Computed values

We ran transition-state theory on ωB97M(2)//PBE0-D3(BJ) on the gas-phase reaction GaMe2Cl + H2O → GaMeCl(OH) + CH4 (remark: not checked against measurements; the barrier from the reactants' complex may be much higher) and found that its log10 of the pseudo-first-order rate coefficient (s⁻¹) at 200 °C under 100 Pa of the co-reactant is -4.6, its log10 of the pseudo-first-order rate coefficient (s⁻¹) at 300 °C under 100 Pa of the co-reactant is -3.3 and its log10 of the pseudo-first-order rate coefficient (s⁻¹) at 400 °C under 100 Pa of the co-reactant is -2.4.
We ran transition-state theory on r²SCAN-D4//PBE0-D3(BJ) on the gas-phase reaction Nb(NtBu)(NEt2)3 + H2 → Nb(NtBu)H(NEt2)2 + HNEt2 (remark: not checked against measurements) and found that its log10 of the pseudo-first-order rate coefficient (s⁻¹) at 200 °C under 100 Pa of the co-reactant is -8.1, its log10 of the pseudo-first-order rate coefficient (s⁻¹) at 300 °C under 100 Pa of the co-reactant is -6.1 and its log10 of the pseudo-first-order rate coefficient (s⁻¹) at 400 °C under 100 Pa of the co-reactant is -4.7.
We ran transition-state theory on ωB97M(2)//PBE0-D3(BJ) on the gas-phase reaction WF6 + H2 → WHF5 + HF (remark: not checked against measurements) and found that its log10 of the pseudo-first-order rate coefficient (s⁻¹) at 200 °C under 100 Pa of the co-reactant is -16.1, its log10 of the pseudo-first-order rate coefficient (s⁻¹) at 300 °C under 100 Pa of the co-reactant is -12.5 and its log10 of the pseudo-first-order rate coefficient (s⁻¹) at 400 °C under 100 Pa of the co-reactant is -9.9.
We ran transition-state theory on ωB97M(2)//PBE0-D3(BJ) on the gas-phase reaction Zn(OEt)2 + H2O → Zn(OH)(OEt) + EtOH (remark: not checked against measurements; the saddle lies below the separated products; the reactants first form a complex; the barrier from the reactants' complex may be much higher) and found that its log10 of the pseudo-first-order rate coefficient (s⁻¹) at 200 °C under 100 Pa of the co-reactant is 4.2, its log10 of the pseudo-first-order rate coefficient (s⁻¹) at 300 °C under 100 Pa of the co-reactant is 3.8 and its log10 of the pseudo-first-order rate coefficient (s⁻¹) at 400 °C under 100 Pa of the co-reactant is 3.6.
When the gas-phase reaction Ge2H6 + H2O → GeH2(GeH3)(OH) + H2 is calculated with transition-state theory on ωB97M(2)//PBE0-D3(BJ) (remark: not checked against measurements; the barrier from the reactants' complex may be much higher), the log10 of the pseudo-first-order rate coefficient (s⁻¹) at 200 °C under 100 Pa of the co-reactant is -19.2, the log10 of the pseudo-first-order rate coefficient (s⁻¹) at 300 °C under 100 Pa of the co-reactant is -15.2 and the log10 of the pseudo-first-order rate coefficient (s⁻¹) at 400 °C under 100 Pa of the co-reactant is -12.4.
We ran transition-state theory on CCSD(T)//ωB97M-V on the gas-phase reaction WBr6 + H2 → WHBr5 + HBr (remark: not checked against measurements) and found that its log10 of the pseudo-first-order rate coefficient (s⁻¹) at 200 °C under 100 Pa of the co-reactant is -5.7, its log10 of the pseudo-first-order rate coefficient (s⁻¹) at 300 °C under 100 Pa of the co-reactant is -3.9 and its log10 of the pseudo-first-order rate coefficient (s⁻¹) at 400 °C under 100 Pa of the co-reactant is -2.7.
We ran transition-state theory on CCSD(T)//PBE0-D3(BJ) on the gas-phase reaction Pt(acac)2 + H2 → PtH(acac) + Hacac (acac: acetylacetonato) (remark: not checked against measurements; the saddle lies below the separated products; oxidative addition wasn't searched) and found that its log10 of the pseudo-first-order rate coefficient (s⁻¹) at 200 °C under 100 Pa of the co-reactant is -10.5, its log10 of the pseudo-first-order rate coefficient (s⁻¹) at 300 °C under 100 Pa of the co-reactant is -7.6 and its log10 of the pseudo-first-order rate coefficient (s⁻¹) at 400 °C under 100 Pa of the co-reactant is -5.6.
When the gas-phase reaction Hf(OtBu)4 + H2O → Hf(OH)(OtBu)3 + tBuOH is calculated with transition-state theory on ωB97M(2)//PBE0-D3(BJ) (remark: not checked against measurements; the saddle lies below the separated products; the reactants first form a complex; the barrier from the reactants' complex may be much higher), the log10 of the pseudo-first-order rate coefficient (s⁻¹) at 200 °C under 100 Pa of the co-reactant is 0.4, the log10 of the pseudo-first-order rate coefficient (s⁻¹) at 300 °C under 100 Pa of the co-reactant is 0.3 and the log10 of the pseudo-first-order rate coefficient (s⁻¹) at 400 °C under 100 Pa of the co-reactant is 0.2.
We ran transition-state theory on CCSD(T)//PBE0-D3(BJ) on the gas-phase reaction RuCl3 + H2 → RuHCl2 + HCl (remark: not checked against measurements; the program warned about an electronic state; oxidative addition wasn't searched) and found that its log10 of the pseudo-first-order rate coefficient (s⁻¹) at 200 °C under 100 Pa of the co-reactant is 0.7, its log10 of the pseudo-first-order rate coefficient (s⁻¹) at 300 °C under 100 Pa of the co-reactant is 1.3 and its log10 of the pseudo-first-order rate coefficient (s⁻¹) at 400 °C under 100 Pa of the co-reactant is 1.8.
We ran transition-state theory on ωB97M-V//PBE0-D3(BJ) on the gas-phase reaction Ir(EtCp)(CO)2 + NH3 → Ir(NH2)(CO)2 + EtCpH (remark: not checked against measurements; the saddle lies below the separated products; the barrier from the reactants' complex may be much higher) and found that its log10 of the pseudo-first-order rate coefficient (s⁻¹) at 200 °C under 100 Pa of the co-reactant is -12.5, its log10 of the pseudo-first-order rate coefficient (s⁻¹) at 300 °C under 100 Pa of the co-reactant is -10.0 and its log10 of the pseudo-first-order rate coefficient (s⁻¹) at 400 °C under 100 Pa of the co-reactant is -8.2.
When the gas-phase reaction Zn(OMe)2 + H2S → Zn(OMe)(SH) + MeOH is calculated with transition-state theory on r²SCAN-D4//PBE0-D3(BJ) (remark: not checked against measurements; the reactants first form a complex; the barrier from the reactants' complex may be much higher), the log10 of the pseudo-first-order rate coefficient (s⁻¹) at 200 °C under 100 Pa of the co-reactant is 6.3, the log10 of the pseudo-first-order rate coefficient (s⁻¹) at 300 °C under 100 Pa of the co-reactant is 5.7 and the log10 of the pseudo-first-order rate coefficient (s⁻¹) at 400 °C under 100 Pa of the co-reactant is 5.3.
We ran transition-state theory on PBE0-D3(BJ) on the gas-phase reaction GaCp + H2O → Ga(OH) + CpH (remark: not checked against measurements; the barrier from the reactants' complex may be much higher) and found that its log10 of the pseudo-first-order rate coefficient (s⁻¹) at 200 °C under 100 Pa of the co-reactant is -3.6, its log10 of the pseudo-first-order rate coefficient (s⁻¹) at 300 °C under 100 Pa of the co-reactant is -2.4 and its log10 of the pseudo-first-order rate coefficient (s⁻¹) at 400 °C under 100 Pa of the co-reactant is -1.5.
When the gas-phase reaction Zr(MeCp)2Me(OMe) + NH3 → Zr(MeCp)Me(NH2)(OMe) + MeCpH is calculated with transition-state theory on CCSD(T)//PBE0-D3(BJ) (remark: not checked against measurements; the barrier from the reactants' complex may be much higher), the log10 of the pseudo-first-order rate coefficient (s⁻¹) at 200 °C under 100 Pa of the co-reactant is -14.0, the log10 of the pseudo-first-order rate coefficient (s⁻¹) at 300 °C under 100 Pa of the co-reactant is -11.2 and the log10 of the pseudo-first-order rate coefficient (s⁻¹) at 400 °C under 100 Pa of the co-reactant is -9.2.
We ran transition-state theory on r²SCAN-D4//PBE0-D3(BJ) on the gas-phase reaction SiMe3(OMe) + NH3 → SiMe2(NH2)(OMe) + CH4 (remark: not checked against measurements; the barrier from the reactants' complex may be much higher) and found that its log10 of the pseudo-first-order rate coefficient (s⁻¹) at 200 °C under 100 Pa of the co-reactant is -18.5, its log10 of the pseudo-first-order rate coefficient (s⁻¹) at 300 °C under 100 Pa of the co-reactant is -14.9 and its log10 of the pseudo-first-order rate coefficient (s⁻¹) at 400 °C under 100 Pa of the co-reactant is -12.4.
When the gas-phase reaction MoBr5 + SiH4 → MoHBr4 + SiH3Br is calculated with transition-state theory on ωB97M-V//PBE0-D3(BJ) (remark: not checked against measurements), the log10 of the pseudo-first-order rate coefficient (s⁻¹) at 200 °C under 100 Pa of the co-reactant is -3.4, the log10 of the pseudo-first-order rate coefficient (s⁻¹) at 300 °C under 100 Pa of the co-reactant is -2.4 and the log10 of the pseudo-first-order rate coefficient (s⁻¹) at 400 °C under 100 Pa of the co-reactant is -1.7.
When the gas-phase reaction Te(OtBu)2 + NH3 → Te(NH2)(OtBu) + tBuOH is calculated with transition-state theory on ωB97M(2)//PBE0-D3(BJ) (remark: not checked against measurements; the barrier from the reactants' complex may be much higher), the log10 of the pseudo-first-order rate coefficient (s⁻¹) at 200 °C under 100 Pa of the co-reactant is -8.5, the log10 of the pseudo-first-order rate coefficient (s⁻¹) at 300 °C under 100 Pa of the co-reactant is -6.6 and the log10 of the pseudo-first-order rate coefficient (s⁻¹) at 400 °C under 100 Pa of the co-reactant is -5.2.
When the gas-phase reaction Si(OEt)4 + NH3 → Si(NH2)(OEt)3 + EtOH is calculated with transition-state theory on PBE0-D3(BJ) (remark: not checked against measurements; the barrier from the reactants' complex may be much higher), the log10 of the pseudo-first-order rate coefficient (s⁻¹) at 200 °C under 100 Pa of the co-reactant is -10.3, the log10 of the pseudo-first-order rate coefficient (s⁻¹) at 300 °C under 100 Pa of the co-reactant is -8.1 and the log10 of the pseudo-first-order rate coefficient (s⁻¹) at 400 °C under 100 Pa of the co-reactant is -6.5.
When the gas-phase reaction Mo(OMe)6 + H2O → Mo(OH)(OMe)5 + MeOH is calculated with transition-state theory on ωB97M(2)//PBE0-D3(BJ) (remark: not checked against measurements; the barrier from the reactants' complex may be much higher), the log10 of the pseudo-first-order rate coefficient (s⁻¹) at 200 °C under 100 Pa of the co-reactant is -5.6, the log10 of the pseudo-first-order rate coefficient (s⁻¹) at 300 °C under 100 Pa of the co-reactant is -4.3 and the log10 of the pseudo-first-order rate coefficient (s⁻¹) at 400 °C under 100 Pa of the co-reactant is -3.4.
We ran transition-state theory on ωB97M(2)//PBE0-D3(BJ) on the gas-phase reaction Ru(iPr-amd)2(CO)2 + NH3 → Ru(NH2)(iPr-amd)(CO)2 + HiPr-amd (iPr-amd: N,N'-diisopropylacetamidinato) (remark: not checked against measurements; the saddle lies below the separated products; the barrier from the reactants' complex may be much higher) and found that its log10 of the pseudo-first-order rate coefficient (s⁻¹) at 200 °C under 100 Pa of the co-reactant is -5.5, its log10 of the pseudo-first-order rate coefficient (s⁻¹) at 300 °C under 100 Pa of the co-reactant is -2.7 and its log10 of the pseudo-first-order rate coefficient (s⁻¹) at 400 °C under 100 Pa of the co-reactant is -0.6.
We ran transition-state theory on PBE0-D3(BJ) on the gas-phase reaction VCl4 + HF → VFCl3 + HCl (remark: not checked against measurements; the barrier from the reactants' complex may be much higher) and found that its log10 of the pseudo-first-order rate coefficient (s⁻¹) at 200 °C under 100 Pa of the co-reactant is -1.6, its log10 of the pseudo-first-order rate coefficient (s⁻¹) at 300 °C under 100 Pa of the co-reactant is -0.7 and its log10 of the pseudo-first-order rate coefficient (s⁻¹) at 400 °C under 100 Pa of the co-reactant is -0.1.
When the gas-phase reaction P(NEt2)3 + H2O → P(NEt2)2(OH) + HNEt2 is calculated with transition-state theory on r²SCAN-D4//PBE0-D3(BJ) (remark: not checked against measurements; the barrier from the reactants' complex may be much higher), the log10 of the pseudo-first-order rate coefficient (s⁻¹) at 200 °C under 100 Pa of the co-reactant is -11.0, the log10 of the pseudo-first-order rate coefficient (s⁻¹) at 300 °C under 100 Pa of the co-reactant is -8.7 and the log10 of the pseudo-first-order rate coefficient (s⁻¹) at 400 °C under 100 Pa of the co-reactant is -7.1.
We ran transition-state theory on PBE0-D3(BJ) on the gas-phase reaction Ir(iPr-amd)(chd) + H2 → IrH(chd) + HiPr-amd (chd: 1,3-cyclohexadiene, iPr-amd: N,N'-diisopropylacetamidinato) (remark: not checked against measurements; the saddle lies below the separated products; oxidative addition wasn't searched) and found that its log10 of the pseudo-first-order rate coefficient (s⁻¹) at 200 °C under 100 Pa of the co-reactant is -5.3, its log10 of the pseudo-first-order rate coefficient (s⁻¹) at 300 °C under 100 Pa of the co-reactant is -2.4 and its log10 of the pseudo-first-order rate coefficient (s⁻¹) at 400 °C under 100 Pa of the co-reactant is -0.4.
When the gas-phase reaction SiHMe3 + HF → SiMe3F + H2 is calculated with transition-state theory on ωB97M-V//PBE0-D3(BJ) (remark: not checked against measurements; the barrier from the reactants' complex may be much higher), the log10 of the pseudo-first-order rate coefficient (s⁻¹) at 200 °C under 100 Pa of the co-reactant is -9.4, the log10 of the pseudo-first-order rate coefficient (s⁻¹) at 300 °C under 100 Pa of the co-reactant is -7.2 and the log10 of the pseudo-first-order rate coefficient (s⁻¹) at 400 °C under 100 Pa of the co-reactant is -5.6.
We ran transition-state theory on ωB97M(2)//ωB97M-V on the gas-phase reaction Ir(MeCp)(cod) + NH3 → Ir(NH2)(cod) + MeCpH (cod: 1,5-cyclooctadiene) (remark: not checked against measurements; the saddle lies below the separated products; a species has a lower, rearranged form; the barrier from the reactants' complex may be much higher) and found that its log10 of the pseudo-first-order rate coefficient (s⁻¹) at 200 °C under 100 Pa of the co-reactant is -18.6, its log10 of the pseudo-first-order rate coefficient (s⁻¹) at 300 °C under 100 Pa of the co-reactant is -13.7 and its log10 of the pseudo-first-order rate coefficient (s⁻¹) at 400 °C under 100 Pa of the co-reactant is -10.3.
When the gas-phase reaction TiCp(OMe)3 + HF → TiCpF(OMe)2 + MeOH is calculated with transition-state theory on r²SCAN-D4//PBE0-D3(BJ) (remark: not checked against measurements; the reactants first form a complex; the barrier from the reactants' complex may be much higher), the log10 of the pseudo-first-order rate coefficient (s⁻¹) at 200 °C under 100 Pa of the co-reactant is 4.3, the log10 of the pseudo-first-order rate coefficient (s⁻¹) at 300 °C under 100 Pa of the co-reactant is 3.9 and the log10 of the pseudo-first-order rate coefficient (s⁻¹) at 400 °C under 100 Pa of the co-reactant is 3.6.
We ran transition-state theory on ωB97M-V//PBE0-D3(BJ) on the gas-phase reaction SiHCl3 + HF → SiHFCl2 + HCl (remark: not checked against measurements; the barrier from the reactants' complex may be much higher) and found that its log10 of the pseudo-first-order rate coefficient (s⁻¹) at 200 °C under 100 Pa of the co-reactant is -8.7, its log10 of the pseudo-first-order rate coefficient (s⁻¹) at 300 °C under 100 Pa of the co-reactant is -6.7 and its log10 of the pseudo-first-order rate coefficient (s⁻¹) at 400 °C under 100 Pa of the co-reactant is -5.2.
We ran transition-state theory on ωB97M-V//PBE0-D3(BJ) on the gas-phase reaction TiI4 + HF → TiFI3 + HI (remark: not checked against measurements; the barrier from the reactants' complex may be much higher) and found that its log10 of the pseudo-first-order rate coefficient (s⁻¹) at 200 °C under 100 Pa of the co-reactant is -0.3, its log10 of the pseudo-first-order rate coefficient (s⁻¹) at 300 °C under 100 Pa of the co-reactant is 0.4 and its log10 of the pseudo-first-order rate coefficient (s⁻¹) at 400 °C under 100 Pa of the co-reactant is 0.9.
We ran transition-state theory on ωB97M(2)//PBE0-D3(BJ) on the gas-phase reaction SiMe3(NHSiMe3) + NH3 → SiMe3(NH2) + SiMe3(NH2) (remark: not checked against measurements; the barrier from the reactants' complex may be much higher) and found that its log10 of the pseudo-first-order rate coefficient (s⁻¹) at 200 °C under 100 Pa of the co-reactant is -17.0, its log10 of the pseudo-first-order rate coefficient (s⁻¹) at 300 °C under 100 Pa of the co-reactant is -13.7 and its log10 of the pseudo-first-order rate coefficient (s⁻¹) at 400 °C under 100 Pa of the co-reactant is -11.4.
When the gas-phase reaction Co(Me-amd)3 + H2O → Co(OH)(Me-amd)2 + HMe-amd (Me-amd: N,N'-dimethylacetamidinato) is calculated with transition-state theory on PBE0-D3(BJ) (remark: not checked against measurements; the saddle lies below the separated products; the products need a change of spin; the barrier from the reactants' complex may be much higher), the log10 of the pseudo-first-order rate coefficient (s⁻¹) at 200 °C under 100 Pa of the co-reactant is -3.3, the log10 of the pseudo-first-order rate coefficient (s⁻¹) at 300 °C under 100 Pa of the co-reactant is -2.3 and the log10 of the pseudo-first-order rate coefficient (s⁻¹) at 400 °C under 100 Pa of the co-reactant is -1.6.
We ran transition-state theory on ωB97M-V//PBE0-D3(BJ) on the gas-phase reaction Rh(acac)3 + H2 → RhH(acac)2 + Hacac (acac: acetylacetonato) (remark: not checked against measurements; oxidative addition wasn't searched) and found that its log10 of the pseudo-first-order rate coefficient (s⁻¹) at 200 °C under 100 Pa of the co-reactant is -12.1, its log10 of the pseudo-first-order rate coefficient (s⁻¹) at 300 °C under 100 Pa of the co-reactant is -9.0 and its log10 of the pseudo-first-order rate coefficient (s⁻¹) at 400 °C under 100 Pa of the co-reactant is -6.8.
We ran transition-state theory on ωB97M-V//PBE0-D3(BJ) on the gas-phase reaction Al(NEtMe)3 + NH3 → Al(NH2)(NEtMe)2 + HNEtMe (remark: not checked against measurements; the saddle lies below the separated products; the reactants first form a complex; the barrier from the reactants' complex may be much higher) and found that its log10 of the pseudo-first-order rate coefficient (s⁻¹) at 200 °C under 100 Pa of the co-reactant is 5.0, its log10 of the pseudo-first-order rate coefficient (s⁻¹) at 300 °C under 100 Pa of the co-reactant is 4.5 and its log10 of the pseudo-first-order rate coefficient (s⁻¹) at 400 °C under 100 Pa of the co-reactant is 4.1.
When the gas-phase reaction RhCl3 + SiH4 → RhHCl2 + SiH3Cl is calculated with transition-state theory on ωB97M(2)//PBE0-D3(BJ) (remark: not checked against measurements; a ground state's spin is unsure; the reactants first form a complex; the products need a change of spin; a lower saddle may have been missed; oxidative addition wasn't searched; at the collision or kT/h limit), the log10 of the pseudo-first-order rate coefficient (s⁻¹) at 300 °C under 100 Pa of the co-reactant is 6.8 and the log10 of the pseudo-first-order rate coefficient (s⁻¹) at 400 °C under 100 Pa of the co-reactant is 6.8.